First-principles data

According to DFT (r2SCAN), HfTiNiW3 [R3m] has a density of 14.03 g/cm³, a mean distance to the nearest neighbour of 2.734 Å, a lattice constant a of 5.167 Å, a lattice constant c of 12.85 Å, a mean distance from Ni to its 6 nearest neighbours of 2.610 Å and a mean distance from W to its 6 nearest neighbours of 2.592 Å.
According to DFT (r2SCAN), ScZr2MgN [P4/mmm] has a density of 4.816 g/cm³, a mean distance to the nearest neighbour of 2.437 Å, a lattice constant a of 4.521 Å, a lattice constant c of 4.482 Å and a mean distance from the Mg site to its 12 nearest neighbours of 3.188 Å.
At the DFT (PBEsol) level, TiCo3Al2 [P4/mmm] shows a density of 6.554 g/cm³, a mean distance to the nearest neighbour of 2.471 Å, a lattice constant a of 2.897 Å, a lattice constant c of 8.413 Å and a mean distance from the Co site to its 8 nearest neighbours of 2.482 Å.
According to DFT (r2SCAN), SrCd2PtPb [I4mm] has a density of 9.194 g/cm³, a mean distance to the nearest neighbour of 2.876 Å, a lattice constant a of 4.491 Å, a lattice constant c of 12.80 Å and a mean distance from the Cd site to its 8 nearest neighbours of 3.042 Å.
At the DFT (PBEsol) level, Fe10SiGe [C2/m] shows a density of 8.364 g/cm³, a mean distance to the nearest neighbour of 2.399 Å, a lattice constant a of 11.85 Å, a lattice constant b of 3.949 Å, a lattice constant c of 6.845 Å and a β of the conventional cell of 125.2 °.
According to DFT (r2SCAN), Ti3NbMoGa3 [P4mm] has a density of 6.994 g/cm³, a mean distance to the nearest neighbour of 2.713 Å, a lattice constant a of 3.819 Å, a lattice constant c of 8.817 Å and a mean distance from the Ga site to its 12 nearest neighbours of 2.850 Å.
According to DFT (r2SCAN), Ba2AuAs [Fm-3m] has a density of 7.149 g/cm³, a mean distance to the nearest neighbour of 3.455 Å, a lattice constant a of 7.978 Å and a mean distance from the Ba site to its 8 nearest neighbours of 3.455 Å.
According to DFT (r2SCAN), Fe2GaB2 [P2/m] has a density of 7.378 g/cm³ and a mean distance to the nearest neighbour of 2.000 Å.
At the DFT (r2SCAN) level, HfV2SiC4 [P3m1] shows a density of 6.073 g/cm³, a mean distance to the nearest neighbour of 1.943 Å, a lattice constant a of 3.252 Å, a lattice constant c of 10.64 Å and a mean distance from the V site to its 4 nearest neighbours of 1.955 Å.
Measurements on MgCu4In (F-43m) find a = 7.059 Å (X-ray diffraction). According to DFT (r2SCAN), MgCu4In [F-43m] has a density of 7.656 g/cm³, a mean distance to the nearest neighbour of 2.609 Å, a lattice constant a of 6.988 Å and a mean distance from the Mg site to its 16 nearest neighbours of 2.929 Å.
According to DFT (r2SCAN), Ti2Ge [I4/mmm] has a density of 5.874 g/cm³, a mean distance to the nearest neighbour of 2.732 Å, a lattice constant a of 3.325 Å, a lattice constant c of 8.608 Å and a mean distance from the Ti site to its 10 nearest neighbours of 2.783 Å.
At the DFT (r2SCAN) level, CoAgCu3 [R3m] shows a density of 9.360 g/cm³, a mean distance to the nearest neighbour of 2.543 Å, a lattice constant a of 2.612 Å, a lattice constant c of 32.19 Å and a mean distance from the Co site to its 12 nearest neighbours of 2.635 Å.
According to DFT (r2SCAN), HfGeS2 [R-3m] has a density of 5.890 g/cm³, a mean distance to the nearest neighbour of 2.567 Å, a lattice constant a of 3.493 Å, a lattice constant c of 25.23 Å and a mean distance from the Ge site to its 2 nearest neighbours of 2.677 Å.
According to DFT (r2SCAN), PdCu4In [F-43m] has a density of 9.740 g/cm³, a mean distance to the nearest neighbour of 2.565 Å, a lattice constant a of 6.870 Å and a mean distance from the Pd site to its 16 nearest neighbours of 2.879 Å.
According to DFT (r2SCAN), NaCu3SSe [P3m1] has a density of 4.142 g/cm³, a mean distance to the nearest neighbour of 2.359 Å, a lattice constant a of 5.050 Å, a lattice constant c of 5.894 Å and a mean distance from the Na site to its 6 nearest neighbours of 3.172 Å.
At the DFT (r2SCAN) level, NaAg5Po2F2 [I4/mmm] shows a density of 8.240 g/cm³, a mean distance to the nearest neighbour of 2.483 Å, a lattice constant a of 6.727 Å, a lattice constant c of 9.070 Å, a mean distance from Na to its 2 nearest neighbours of 2.091 Å and a mean distance from Ag to its 2 nearest neighbours of 2.397 Å.